Task: estimate the r2SCAN result for a neutral Ti vacancy defect in Ti3Ga (space group Pm-3n) (32-atom supercell).
Answer: average DOS within approximately ±0.4 eV of the Fermi level 1.200 states/eV per atom

Q: What does r2SCAN give for the neutral O interstitial in Sc2Se (space group P-3m1) (27-atom supercell)?
A: The average DOS within approximately ±0.4 eV of the Fermi level is 0.924 states/eV per atom.

Task: estimate the HISS result for a neutral Sn vacancy (site 3 of 3) in Ba2Pt3AgSn4 (space group P-4m2) (30-atom cell).
Answer: average DOS within approximately ±0.4 eV of the Fermi level 0.386 states/eV per atom

Task: estimate the PBEsol result for a neutral Mo vacancy defect (site 1 of 3) in NbW6Mo5 (space group Immm) (24-atom supercell).
Answer: average DOS within approximately ±0.4 eV of the Fermi level 0.565 states/eV per atom

Task: estimate the TM result for an Y dopant on a La site (14-fold site) in La3Ir2 (space group R-3) (1 out of 18).
Answer: average DOS within approximately ±0.4 eV of the Fermi level 0.792 states/eV per atom

Task: estimate the r2SCAN result for a neutral Pt vacancy defect in Pt3Ag5 (space group R-3m) (32-atom supercell).
Answer: average DOS within approximately ±0.4 eV of the Fermi level 0.401 states/eV per atom

Task: estimate the HSE06 result for Co3Cu (space group Pmmn) (remark: doubtful: the cell isn't fully relaxed).
Answer: average DOS within approximately ±0.4 eV of the Fermi level 0.390 states/eV per atom, spin polarization near E_F -35.97 % and maximum spin magnetic moment on a single atom 2.121 μB

Q: What does r2SCAN give for a neutral Pt vacancy defect in Pt3Pd3Zn (space group P63/m) (28-atom supercell)?
A: The average DOS within approximately ±0.4 eV of the Fermi level is 1.147 states/eV per atom.